{"compound": "WSi2", "space_group": "Fm-3m", "method": "PBEsol", "remark": "doubtful: it includes the strain energy of another functional's geometry", "energy relative to the MoSi2 type structure [meV/atom]": 926.2}